First-principles data

Calculations on LaPtSb (lanthanum platinum antimonide) in P63/mmc with r2SCAN+rVV10 yield a shear modulus of 34.2 GPa, a Young's modulus of 92.1 GPa, a Poisson ratio of 0.34, a density of 10 g/cm³, a hydrostatic bulk modulus of 92.7 GPa and a universal anisotropy index of 0.48.
Calculations on Y5Ge2B8 in P4/mbm with r2SCAN yield a shear modulus of 103 GPa, a Young's modulus of 244 GPa, a Poisson ratio of 0.18, a density of 5.23 g/cm³, a hydrostatic bulk modulus of 124 GPa and a universal anisotropy index of 0.17.